crystal & space group & method & formation energy [eV/atom] \\
\hline
YNbO3 & P21 & DFT-r2SCAN & -3.32 \\